DFT results

According to DFT (LDA), cuprite Cu2O (under uniaxial strain of +3% in the [111] direction) has an energy difference ΔE with respect to the unstrained lattice of 0.276 meV atom⁻¹ and a uniaxial normal stress (compression negative) of 0.198 GPa.